Computed values

We ran one-shot HSE06 on r2SCAN+rVV10 orbitals and geometries on an isolated slab with 6 metal-atom layers built from bulk ferroelectric Pca21 Hf₀.₅Zr₀.₅O₂ in the (100) orientation (polar axis c, Hf and Zr in alternate planes, 1×2 cell, bare, doped with 1 Ta for Hf and 1 N for O per 51 Å² cell, dopants in the middle layers) (remark: not checked against measurements; the doped film is only metastable) and found that its Ta substitution energy, monoclinic TaON in, monoclinic HfO₂ out is 0.522 eV per Ta.